Simulation summary

Si0.5Ge0.5(100)-(2×1), with one H on each dimer atom, band of the Hf-Si stretch of Si bonded to three Ge and Hf (mixed with the motion of the slab's own bonds; Hf-Cl stretch of Cl bonded to Hf; one mode per cell) at the reacting site after the step Si-H* + HfCl4 → Si-HfCl3* + HCl, 1.2 nm² cell
functional: PBEsol
remark: one random arrangement of the alloy; the product may have lower forms
mean length of the stretching bonds: 2.637 Å

K–Zn pair (neutral atoms, isolated), lowest electronic state found, classical scattering by the repulsive part of the potential, by centre-of-mass energy
functional: scalar-relativistic Hartree-Fock
remark: not checked against measurements
momentum-transfer cross section (at 100 eV): 3.53 Å²
momentum-transfer cross section (at 300 eV): 1.99 Å²
momentum-transfer cross section (at 1000 eV): 1.03 Å²
momentum-transfer cross section (at 3000 eV): 0.505 Å²